First-principles data

[PET-MAD-S 1.6 (machine-learned potential)] ordered Sc8Se0.5S0.5 [P-62m, no. 189]: B_0 = 61 GPa
[DFT-PBEsol] AlCoHf [P-62m, no. 189]: B_0 = 162 GPa
[MACE-MPA-0 (machine-learned potential)] CoCuInSc [F-43m, no. 216]: B_0 = 107 GPa
[DFT-PBEsol] Ca2Ga3Ru [P6_3/mmc, no. 194]: B_0 = 76 GPa